PBEsol gives chalcopyrite NaPN2 (-2.4% biaxial strain in the (001) plane, other dimensions held) (remark: doubtful) a mh* (harmonic average over directions) of 1.520 m_e.

PBEsol gives GeSn2N4 (P21/m) (-1% uniaxial strain along [001]) (remark: doubtful) a mh* (harmonic average over directions) of 4.645 m_e.